DFT results

Mg2SnSiP4 in I-4; r2SCAN+rVV10; mass density: 2.92 g/cm^3; energy relative to the most stable decomposition products: 4 meV atom⁻¹; cohesion energy: 3.72 eV atom⁻¹
Ba6Ge14Si9TeO54 in P3; r²SCAN; mass density: 4.41 g/cm^3; energy relative to the most stable decomposition products: 32 meV atom⁻¹; cohesion energy: 5.54 eV atom⁻¹
Be2SnSiAs4 in P2221; r2SCAN+rVV10; mass density: 4.73 g/cm^3; energy relative to the most stable decomposition products: 21 meV atom⁻¹; cohesion energy: 3.79 eV atom⁻¹
Pb2Ta2O7 in C2; r2SCAN+rVV10; mass density: 9.88 g/cm^3; cohesion energy: 6.42 eV atom⁻¹
Li2Te2O5 in Pbcn; r²SCAN; mass density: 4.55 g/cm^3; energy relative to the most stable decomposition products: 5 meV atom⁻¹; cohesion energy: 3.97 eV atom⁻¹
Ag2BeGa2O5 in R3m; r²SCAN; mass density: 6.75 g/cm^3; energy relative to the most stable decomposition products: 34 meV atom⁻¹; cohesion energy: 4.62 eV atom⁻¹
Pr4Th6H6Se15 in P63/m; r²SCAN; mass density: 7.58 g/cm^3; energy relative to the most stable decomposition products: -17 meV atom⁻¹
La3TbAu2As4 in R-3m; r²SCAN; mass density: 8.35 g/cm^3; energy relative to the most stable decomposition products: 64 meV atom⁻¹; electronic DOS g(EF): 0.43 per eV per atom
AlTaO4 in Cmmm; r²SCAN; mass density: 7.29 g/cm^3; energy relative to the most stable decomposition products: 57 meV atom⁻¹; cohesion energy: 6.97 eV atom⁻¹ [experiment: AlTaO4 (alumotantite, Pbcn): density 7.47 g/cm³]
CoNi2OsRhIr2Pt3 in P4mm; r²SCAN; mass density: 17.63 g/cm^3; cohesion energy: 5.95 eV atom⁻¹; electronic DOS g(EF): 0.939 per eV per atom
Li2Mg3Ni2AlO8 in P-1; r2SCAN+U; mass density: 4.24 g/cm^3; energy relative to the most stable decomposition products: 15 meV atom⁻¹
Cr2O3 in R-3c; r2SCAN+U; mass density: 5.20 g/cm^3; energy relative to the most stable decomposition products: -156 meV atom⁻¹ [experiment: density 5.225 g/cm³ (corundum, 298 K, X-ray density)]
Ba2In2Bi3 in C2/m; r2SCAN+rVV10; mass density: 7.15 g/cm^3; energy relative to the most stable decomposition products: 14 meV atom⁻¹; cohesion energy: 3.17 eV atom⁻¹; electronic DOS g(EF): 0.19 per eV per atom
Th2Co2In in Immm; r²SCAN; mass density: 10.63 g/cm^3; energy relative to the most stable decomposition products: 84 meV atom⁻¹; cohesion energy: 4.95 eV atom⁻¹; electronic DOS g(EF): 0.78 per eV per atom
Zn19S18 in P3m1; r²SCAN; mass density: 4.11 g/cm^3; energy relative to the most stable decomposition products: 28 meV atom⁻¹; cohesion energy: 3.12 eV atom⁻¹
Cs2HfI4Br2 in C2/m; r2SCAN+rVV10; mass density: 5.06 g/cm^3; cohesion energy: 3.50 eV atom⁻¹
SrCeGd11Cu3O24 in P1; HSE; mass density: 7.58 g/cm^3; energy relative to the most stable decomposition products: 61 meV atom⁻¹
TaO(PO4) in Pnma; r²SCAN; mass density: 5.45 g/cm^3; energy relative to the most stable decomposition products: 16 meV atom⁻¹; cohesion energy: 6.45 eV atom⁻¹
cubic HfW2O8; GGA-PBEsol; mass density: 5.81 g/cm^3; energy relative to the most stable decomposition products: 57 meV atom⁻¹
CeOs2B2 in Fddd; r²SCAN; mass density: 12.07 g/cm^3; energy relative to the most stable decomposition products: -59 meV atom⁻¹; cohesion energy: 7.05 eV atom⁻¹; electronic DOS g(EF): 0.89 per eV per atom
La3Ge2 in R-3; r²SCAN; mass density: 6.07 g/cm^3; cohesion energy: 4.77 eV atom⁻¹; electronic DOS g(EF): 0.401 per eV per atom
Rh2Ge3Te3 in R-3; r²SCAN; mass density: 7.37 g/cm^3; energy relative to the most stable decomposition products: -18 meV atom⁻¹; cohesion energy: 4.09 eV atom⁻¹
LiLa4Ni in F-43m; r²SCAN; mass density: 5.70 g/cm^3; cohesion energy: 3.76 eV atom⁻¹; electronic DOS g(EF): 1.316 per eV per atom
Zr10Ga4Sn3 in P31m; r²SCAN; mass density: 7.12 g/cm^3; energy relative to the most stable decomposition products: 63 meV atom⁻¹; cohesion energy: 5.19 eV atom⁻¹; electronic DOS g(EF): 1.01 per eV per atom
Ru3AlGe2 in Cmmm; r²SCAN; mass density: 9.82 g/cm^3; energy relative to the most stable decomposition products: 9 meV atom⁻¹; cohesion energy: 5.47 eV atom⁻¹; electronic DOS g(EF): 0.26 per eV per atom
SrZn15S16 in Pm; r2SCANh; mass density: 4.03 g/cm^3; energy relative to the most stable decomposition products: 38 meV atom⁻¹
Li24CuZn7P4 in P3m1; r²SCAN; mass density: 2.69 g/cm^3; energy relative to the most stable decomposition products: 45 meV atom⁻¹; cohesion energy: 2.22 eV atom⁻¹; electronic DOS g(EF): 0.16 per eV per atom
Cs2SiAsP in C2/m; r2SCAN+rVV10; mass density: 3.96 g/cm^3; energy relative to the most stable decomposition products: -1 meV atom⁻¹; cohesion energy: 3.23 eV atom⁻¹
PdCrO4 in Cmmm; r²SCAN; mass density: 6.18 g/cm^3; cohesion energy: 4.45 eV atom⁻¹
Li2Zn5RuMo16O56 in P1; r²SCAN; mass density: 3.32 g/cm^3; cohesion energy: 5.27 eV atom⁻¹
Sc3CO2 in C2/m; r²SCAN; mass density: 4.28 g/cm^3; energy relative to the most stable decomposition products: -11 meV atom⁻¹; cohesion energy: 6.79 eV atom⁻¹; electronic DOS g(EF): 0.22 per eV per atom
rock-salt CaO in Fm-3m, no spin; r²SCAN; mass density: 3.38 g/cm^3; cohesion energy: 5.68 eV atom⁻¹ [experiment: CaO (Fm-3m): cohesive energy 5.498 eV per atom; CaO (lime, cubic, Fm-3m): density 3.4 g/cm³]